Simulation summary

At the HSE06 level, interstitial Zn in rhombohedral Sb2Te3 (space group R-3m) shows a nearest-neighbour distance dNN of Zn (neighbour: Te), charge +2 of 2.58 Å.